Computed values

1T-NbS$_2$, Si$_{\mathrm{S}}$, 1 in 18 by HISS → electronic density of states near the Fermi level (within about 0.4 eV) 0.379 states/eV per atom
Nb$_2$WTiO$_8$(100) surface [Cmmm, orthorhombic], 6.8 Å film by hybrid DFT (HSE06) → computed band-gap energy 0.0 eV
MnSb2O6 [P-31m], (11-20) surface, 7.8 Å film by hybrid DFT (HSE06) → maximum spin magnetic moment on a single atom 4.440 μ_B
InPS$_3$Se [P1, triclinic] by DFT (PBEsol) → shear modulus (VRH average) 11.92 GPa, polycrystalline Young's modulus (Hill) 29.91 GPa, Poisson's ratio (Hill) 0.255